First-principles data

Q: What does r2SCAN+rVV10 shifted to the HSE06 gap give for BaSr2MnSe4 [Cmcm]?
A: The lowest photon energy with direct absorption coefficient α_dir ≥ 1 μm⁻¹ is 3.19 eV, the theoretical energy difference ΔE (absorption onset minus band gap) is 0.58 eV, the lowest photon energy with direct absorption coefficient α_dir ≥ 10 μm⁻¹ is 3.59 eV, the 589 nm absorption coefficient due to k-conserving transitions is 0.00 per μm and the ideal PCE at 0.5 μm absorber thickness (direct transitions only) is 2.6 %.

Q: What does r2SCAN meta-GGA give for PaCu4Al2 [I4/mmm]?
A: The wavelength of the dip in reflectivity is 390 nm and the reflectance at the dip minimum is 47 %.

Task: estimate the r2SCAN meta-GGA result for Bi2CuRuO6 [P21/c] (remark: elastically unstable).
Answer: C46 4.2 GPa

Q: What does r2SCAN+rVV10 give for RuSn6Bi2 [P-62m]?
A: The reflectance at a wavelength of 450 nm is 66 %, the reflectance at a wavelength of 550 nm is 64 %, the reflectance at a wavelength of 633 nm is 65 % and the reflectance at a wavelength of 650 nm is 64 %.

Task: estimate the r2SCAN meta-GGA result for gadolinium-155 Mössbauer spectra of Eu3Gd(PO4)4 [Cm].
Answer: δ(Gd) relative to the SmPd3 source 0.60 mm/s, Gd quadrupole coupling constant -3.78 mm/s, principal component of the electric field gradient at the gadolinium site -8.59 ×10²¹ V/m² and asymmetry parameter η of the Gd EFG tensor 0.02

Task: estimate the r2SCAN meta-GGA result for BaRh2As2 [C2/c].
Answer: DOS at EF 0.44 per eV per atom

Q: What does r2SCAN meta-GGA give for Sr(OH)Br [C2/m]?
A: The magnitude of CQ(O) is 8.11 MHz, the position of the highest-frequency peak in the oxygen NQR spectrum is 2.43 MHz, the principal component of the electric field gradient at the hydrogen site is 4.53 ×10²¹ V/m², the asymmetry parameter η of the H EFG tensor is 0.00, the magnitude of CQ(H) is 0.313 MHz and the position of the highest-frequency peak in the hydrogen NQR spectrum is 0.235 MHz.

Task: estimate the r2SCAN meta-GGA result for RhNb3Te6 [P6322].
Answer: small-sphere absorption in water over the 400–700 nm range 11 μm²/μm³ and small-sphere absorption in water over the 700–1350 nm range 4.9 μm²/μm³